Simulation summary

gaseous RuO2Br2, name: dibromodioxoruthenium / G0W0@ωB97X-D3(BJ)//ωB97X-D3(BJ) (remark: not checked against measurements) / binding energy of occupied level 1 counted down from the HOMO, degenerate levels counted once: 10.1 eV / binding energy of occupied level 2 counted down from the HOMO, degenerate levels counted once: 10.7 eV / binding energy of occupied level 3 counted down from the HOMO, degenerate levels counted once: 11.1 eV / binding energy of occupied level 4 counted down from the HOMO, degenerate levels counted once: 11.5 eV / binding energy of occupied level 5 counted down from the HOMO, degenerate levels counted once: 12.8 eV / binding energy of occupied level 6 counted down from the HOMO, degenerate levels counted once: 13.0 eV
gaseous HfCp2(NH2)2, name: diamidobis(cyclopentadienyl)hafnium / G0W0@ωB97X-D3(BJ)//ωB97X-D3(BJ) (remark: not checked against measurements) / binding energy of occupied level 1 counted down from the HOMO, degenerate levels counted once: 7.6 eV / binding energy of occupied level 2 counted down from the HOMO, degenerate levels counted once: 8.5 eV / binding energy of occupied level 3 counted down from the HOMO, degenerate levels counted once: 8.9 eV / binding energy of occupied level 4 counted down from the HOMO, degenerate levels counted once: 9.1 eV / binding energy of occupied level 5 counted down from the HOMO, degenerate levels counted once: 9.3 eV / binding energy of occupied level 6 counted down from the HOMO, degenerate levels counted once: 11.7 eV